DFT results

* Ba5Pd2H3 (barium palladium hydride) [C2/m, monoclinic], (001) facet, another cut: r2SCAN surface energy 0.38 J/m²
* intermetallic Zr2TcOs [Fm-3m, cubic], (110) facet: r2SCAN surface energy 2.55 J/m²
* NaCu2Se2 (sodium copper selenide) [I4/mmm, tetragonal], (001) facet: PBE surface energy 0.16 J/m²
* intermetallic Sr5Al9 [R-3m, rhombohedral], (0001) facet: PBE surface energy 0.57 J/m²
* intermetallic MgPt8Ag [Pm, monoclinic], (001) facet: PBE surface energy 1.20 J/m²
* Cd2SF2 [P-3m1, trigonal], (01-12) facet: r2SCAN+rVV10 surface energy 0.71 J/m²
* LiCu2P2 (lithium copper phosphide) [I4/mmm, tetragonal], (103) facet: r2SCAN+rVV10 surface energy 0.96 J/m²
* SrAuSi (strontium gold silicide) [I-4m2, tetragonal], (105) facet: r2SCAN surface energy 0.83 J/m²
* CsRh2Sb2 (cesium rhodium antimonide) [I4/mmm, tetragonal], (001) facet, another cut: r2SCAN+rVV10 surface energy 0.59 J/m²
* HfNbSe (hafnium niobium selenide) [P4/nmm, tetragonal], (001) facet: r2SCAN+rVV10 surface energy 0.27 J/m²
* γ-TiCu, (001) facet: PBE surface energy 1.71 J/m²
* Ba2CuSi (barium copper silicide) [Cmcm, orthorhombic], (100) facet: r2SCAN surface energy 0.26 J/m²
* TaRu3C [Pm-3m], (111) surface: r2SCAN surface energy 2.07 J/m²
* TlCl3 (thallium chloride) [Cmcm, orthorhombic], (021) facet: r2SCAN+rVV10 (remark: perhaps lowered by a distortion) surface energy 0.15 J/m²
* AcSBr [Pbca], (100) surface: r2SCAN+rVV10 surface energy 0.42 J/m²
* intermetallic PdPtCu [C2/m, monoclinic], (110) facet: r2SCAN surface energy 1.85 J/m²
* NaScS2 (sodium scandium sulfide) [R-3m, rhombohedral], (10-17) facet: r2SCAN surface energy 0.56 J/m²
* intermetallic BaPd [Fm-3m, cubic], (100) facet: r2SCAN+rVV10 surface energy 0.50 J/m²
* LuRhPo [F-43m, cubic], (100) facet: r2SCAN+rVV10 surface energy 1.26 J/m²
* hcp Tc [P63/mmc], (10-10) surface: PBE surface energy 2.59 J/m²
* B2 RhGa, (110) facet: r2SCAN surface energy 1.29 J/m²
* intermetallic NaSr2Pd2 [Immm, orthorhombic], (001) facet: r2SCAN surface energy 0.60 J/m²
* orthorhombic Ca2Si [Pnma], (001) surface: r2SCAN+rVV10 surface energy 0.84 J/m²
* monoclinic ScOF, (111) facet: r2SCAN surface energy 0.95 J/m²
* CsCl-type HfPt, (211) facet: PBE surface energy 1.33 J/m²
* Ba2NiSi (barium nickel silicide) [P-6m2, hexagonal], (10-10) facet: r2SCAN surface energy 0.46 J/m²
* tetragonal Ta5Si3, (001) facet: r2SCAN surface energy 2.36 J/m²
* ZrGaSb [P4/nmm], (001) surface: r2SCAN surface energy 0.51 J/m²
* intermetallic Hf3Nb2Ga3 [P6_3/mcm, hexagonal], (21-31) facet: r2SCAN surface energy 2.31 J/m²
* intermetallic Cs2Pd3Hg4Pb [R-3m, rhombohedral], (0001) facet: r2SCAN surface energy 0.07 J/m²
* intermetallic RbPd2 [Fd-3m, cubic], (111) facet, another cut: r2SCAN+rVV10 surface energy 0.76 J/m²
* PrFeSi2 (praseodymium iron silicide) [P2_1/m, monoclinic], (111) facet: r2SCAN surface energy 1.22 J/m²